Calculated properties

Cr2RhPt (Cmmm, #65) by DFT-PBEsol (remark: not the ground state; doubtful) => mean density of states in a window of roughly ±0.2 eV centred on EF 1.203 states/eV per atom, average electron speed at the Fermi level 2.918 10⁵ m/s, polycrystalline shear modulus in the Voigt-Reuss-Hill approximation 174.5 GPa, Young's modulus E in the Hill approximation 436.5 GPa, ν_VRH 0.251, polycrystalline longitudinal sound velocity 6.347 km/s
Au2CuSn (Fm-3m, #225), at 2 GPa by LAK => mean density of states in a window of roughly ±0.2 eV centred on EF 0.262 states/eV per atom, average electron speed at the Fermi level 9.467 10⁵ m/s